DFT-PBEsol predicts that ScInAlN3 (Imm2) (+1.6% uniaxial strain along [001]) has a longest distance from Sc to its first shell of neighbours of 2.319 Å and a mean transverse strain of -0.367 %.
DFT-PBEsol gives ScMnNi2P2 (Pmn21) (+2% biaxial strain in the (001) plane) a longest distance from Sc to its first shell of neighbours of 2.878 Å and a strain normal to the (001) plane of -1.287 %.
DFT-r2SCAN gives monoclinic scandium aluminum nitride Sc$_{5}$AlN$_{6}$ (C2/m, #12) (uniaxial strain ε = +0.75% along [100]) a longest distance from Sc to its first shell of neighbours of 2.280 Å and a mean transverse strain of -0.132 %.
DFT-PBEsol predicts that Sc3AlN4 (Cmmm) has a longest distance from Sc to its first shell of neighbours of 2.246 Å.
DFT-PBEsol predicts that ScGaAl2N4 (Cm) (-1.5% uniaxial strain along [010]) has a longest distance from Sc to its first shell of neighbours of 2.084 Å and a mean transverse strain of 0.412 %.
DFT-PBE predicts that orthorhombic yttrium scandium nitride YSc$_{4}$N$_{5}$ (Immm, #71) (-2% isotropic strain within the (100) plane) has a longest distance from Sc to its first shell of neighbours of 2.323 Å and a strain normal to the (100) plane of 0.984 %.
DFT-PBE gives monoclinic GaSc$_{2}$AlB$_{2}$N$_{6}$ (Cm, #8) (uniaxial strain ε = -1% along [100]) a longest distance from Sc to its first shell of neighbours of 2.584 Å and a mean transverse strain of 0.251 %.
DFT-PBEsol predicts that triclinic scandium tantalum oxide ScTaO$_{4}$ (P$\bar{1}$, #2) (uniaxial strain ε = +1.5% along [100]) has a longest distance from Sc to its first shell of neighbours of 2.228 Å and a mean transverse strain of -0.350 %.